Compound & Symmetry & System & Theory & Remark & Result \\
\hline
ZnBe$_2$BaB$_2$O$_6$F$_2$ & P$\bar{3}$ & neutral B-on-Be antisite defect, 42-atom supercell, elemental reference states & optPBE-vdW & doubtful: it includes the strain energy of another functional's geometry & defect formation energy 4.63 eV \\
TaTi$_3$CrC$_5$ & R3m & Nb at the Ti position (site 3 of 3), site fraction 1/12 & r²SCAN & - & lattice constant a 3.088 Å; lattice constant c 37.08 Å; mean distance from the doped site to its 6 nearest neighbours 2.195 Å; change in volume per atom 0.683 % \\